{"formula": "IrAu4Zn5", "sg": "P4/mmm", "case": "(100) surface, ending in IrAu3 (out of IrAu4) over 5 Zn", "xc": "DFT (r2SCAN)", "WF [eV]": 4.88}
{"formula": "Bi₃IrO₇", "sg": "Cmcm", "case": "(001) surface, Bi₂O₃-terminated, with 2 O beneath", "xc": "DFT (r2SCAN)", "WF [eV]": 4.27}